Simulation summary

Compound & Symmetry & Case & Method & Remark & Result \\
\hline
Sb$_2$Zn (001) surface & P2$_1$/c, #14 & 8.6 Å film & BEEF-vdW & doubtful: it includes the strain energy of another functional's geometry & surface energy 0.43 J/m2 \\
AlMoNiTa (110) surface & F$\bar{4}$3m, #216 & 8.7 Å film & LDA & doubtful: it includes the strain energy of another functional's geometry & surface energy 2.57 J/m2 \\
Mg$_2$N$_4$SiSn & I$\bar{4}$, #82 & antimony substitutional on silicon, under -1.5% of biaxial strain in the (001) plane, 1 in 4 & PBEsol & - & lattice constant a 4.642 Å; lattice constant c 9.279 Å; mean distance from the doped site to its 4 nearest neighbours 2.020 Å; change in volume per atom 3.401 % \\
Fe$_2$MnNi$_2$ (110) surface & P4/mmm, #123 & 6.9 Å film & MEAM (force field) & - & surface energy 1.99 J/m2 \\
SrMg2I6 & C2/m & sheet, 2 layers & mTASK & - & ionization energy 7.03 eV \\
silicon(IV) sulfide & P2$_1$/c, #14 & bismuth substitutional on silicon, 1 in 12 & rVV10 & - & substitution energy 2.59 eV \\
AgAl$_3$As$_2$Se$_2$ & P$\bar{4}$m2, #115 & - & r2SCAN+rVV10 & - & energy of formation -0.64 eV/atom \\
Pt2In3 & P-3m1 & (10-10) surface, 3.9 Å film & LDA & - & density of states within about 0.2 eV of the Fermi level 0.693 states/eV per atom \\
AlCa$_4$Ga$_2$ & R$\bar{3}$m, #166 & - & PBEsol & - & volume 26.9 Å³/atom \\
rhombohedral KO3I & R3m & (11-20) surface, 12.3 Å film & r2SCAN & - & ionization energy 6.22 eV \\
HfSiW & Pnma, #62 & chromium substitutional on tungsten, 1 in 8 & PBEsol & - & substitution energy 0.18 eV \\
Al$_3$As$_4$In$_2$P (010) surface & Cm, #8 & 8.2 Å film & rev-vdW-DF2 & - & electron affinity 4.20 eV \\